DFT results

SrCaCu2O4 in P4/mmm, +0.5% biaxial strain in the (001) plane / DFT-PBE / electronic DOS in a window of about ±0.2 eV centered on the Fermi energy: 0.190 states/eV per atom / energy relative to the unstrained structure: 0.790 meV atom⁻¹ / mean in-plane stress σ∥ (positive = tensile): 1.833 GPa
Ti3Cu2Ru intermetallic in Pmmn / DFT (LDA) / mean atomic volume: 14 A^3/atom
Li6CSe in P-6m2 / DFT-PBEsol / electronic DOS in a window of about ±0.2 eV centered on the Fermi energy: 0.105 states/eV per atom
ZnGeN2 in R3m, uniaxially strained by -2% along [0001] / DFT-PBEsol / wavenumber of the lowest-lying optical phonon at the Brillouin zone centre (negative if imaginary): 119.1 cm^-1